DFT results

Task: estimate the RPBE result for a single Mo adatom at a close-packed step of Rh(100) (remark: the same calculation in r2SCAN+rVV10 missed its lab check on barriers).
Answer: diffusion barrier for hops on the terrace above the step 1.253 eV, edge-diffusion activation barrier at the lower step edge (hop mechanism) 0.925 eV, Ea for step descent by hopping (initial state at the upper step edge) 1.674 eV, ES barrier for descent by hopping, E_saddle(step) − E_saddle(terrace) 0.738 eV, step-descent barrier by exchange, from the upper step edge 0.449 eV and saddle-point energy for step descent by exchange relative to the terrace-diffusion saddle point -0.487 eV

Q: What does RPBE give for a single Ir adatom at an A-type step on Ir(111) with 50% Ti in the edge row, at every other site (remark: the same calculation in r2SCAN+rVV10 missed its lab check on barriers; the added element's arrangement is assumed)?
A: The diffusion barrier for hops on the terrace above the step is 0.471 eV, the edge-diffusion activation barrier at the lower step edge (hop mechanism) is 1.302 eV, the Ea for step descent by hopping (initial state at the upper step edge) is 0.711 eV, the ES barrier for descent by hopping, E_saddle(step) − E_saddle(terrace) is -0.540 eV, the step-descent barrier by exchange, from the upper step edge is 0.164 eV and the saddle-point energy for step descent by exchange relative to the terrace-diffusion saddle point is -1.087 eV.